formula; system; functional; remark; log10 uptake rate on W(110) minus log10 uptake rate on Si3N4 at 150 °C; log10 uptake rate on W(110) minus log10 uptake rate on Si3N4 at 250 °C; log10 uptake rate on W(110) minus log10 uptake rate on Si3N4 at 350 °C
W(110) (bare) against a-Si3N4 terminated by NH2 at 4.3 per nm² and NH at 4.3 per nm²; "initial uptake of (diisopropylamino)silane after the inhibitor aniline (100 Pa; a full layer wherever it stays), precursor supplied at 10 Pa"; transition-state theory on r²SCAN+rVV10 (no better than guessing on published processes); "this method missed its lab check on sticking probabilities; first steps on ideal surfaces, not a film's selectivity; one patch of a glass that a learned potential made; the slab has a lower form; this approach missed its lab check on selectivity; uptake on Si3N4 may be too low; uptake on W(110) may be too high"; 12.6; 11.4; 10.6